1. K3Na3O2S in Cm: DFT (LDA) ΔHf -1.26 eV atom⁻¹
2. ScMnFe4 in F-43m: MACE-MPA-0 (machine-learned potential) ΔHf -0.06 eV atom⁻¹